{"compound": "interstitial O in amorphous In-Zn oxide (In:Zn = 1:1)", "system": "charge -2, as an oxide ion, with O bonded to Zn at 1.95 Å, Zn at 2.01 Å, Zn at 2.05 Å, In at 2.11 Å", "method": "DFT (r2SCAN)", "remark": "a learned potential made the glass", "highest harmonic wavenumber of the defect's atoms, with the host held [cm-1]": 553, "Bader charge of that O [e]": -1.28}
{"compound": "interstitial Cl in amorphous In-Ga-Zn oxide (In:Ga:Zn = 10:1:1)", "system": "charge -1, as a chloride ion, with Cl bonded to In at 2.65 Å, In at 2.69 Å, In at 2.99 Å, In at 3.00 Å", "method": "DFT (r2SCAN)", "remark": "a learned potential made the glass", "highest harmonic wavenumber of the defect's atoms, with the host held [cm-1]": 230, "Bader charge of that Cl [e]": -0.70}